* CoV3Ta2 (space group #166): DFT-HSE06 density of states within about 0.4 eV of the Fermi level 0.770 states/eV per atom
* Ag2In (space group Pnma), (010) surface, 8.4 Å film: HISS work function 4.19 eV
* In2SrI4 (space group #12): DFT-r2SCAN energy of formation -1.26 eV/atom
* Zn4ZrHf (100) (space group #71), d_slab = 6.4 Å: DFT-PBEsol surface energy 1.87 J/m2
* V2Ti2HfN5 (space group #139), W_{Hf} defect, 1/5 substitution: DFT-HSE06 (remark: doubtful: the cells may differ in a second way, such as a distortion that only some of them made, so their differences needn't come from the stated change) density of states within about 0.4 eV of the Fermi level 0.245 states/eV per atom
* Rh4Sc (space group #12): DFT-HSE06 density of states within about 0.4 eV of the Fermi level 0.657 states/eV per atom
* PbK2SeTe (010) (space group #11), d_slab = 13.5 Å: DFT-HSE06 mean distance to the nearest neighbour 2.964 Å, distance between the film's outermost nuclei 12.65 Å, shortest distance between two atoms 2.622 Å
* BaIrGe (space group P213), Cs substituting for Ba, 1 in 8: DFT-PBEsol density of states within about 0.4 eV of the Fermi level 0.612 states/eV per atom
* BiScCa2O6 (space group #14), Sb_{Bi} defect, 1/4 substitution: DFT-PBEsol substitution energy -2.46 eV
* δ′-SrSiO3 (space group #14), H_{O} defect (site 3 of 6), 1/24 substitution: DFT-PBEsol substitution energy 6.68 eV
* Cu2YCa2 (space group #127): DFT-HSE06 density of states within about 0.4 eV of the Fermi level 0.566 states/eV per atom
* IrO2 (space group P42/mnm), (101) surface, 5.2 Å film: DFT (LDA) density of states within about 0.2 eV of the Fermi level 0.727 states/eV per atom
* Cs2InBiI6 (space group R-3), Sb substituting for Bi, 1 in 4: DFT-r2SCAN substitution energy 0.55 eV
* Ag4Au, (001)-cut slab, approximately 10 Å thick, {100} in cubic notation, with lithium replacing the outermost silver: DFT-PBEsol work function 2.94 eV
* AlInScY (space group #99), Ga_{In} defect, 1/8 substitution: DFT-r2SCAN density of states within about 0.4 eV of the Fermi level 0.554 states/eV per atom
* W3NbS8 (space group #166): r2SCAN+D3(BJ) density of states within about 0.4 eV of the Fermi level 0.369 states/eV per atom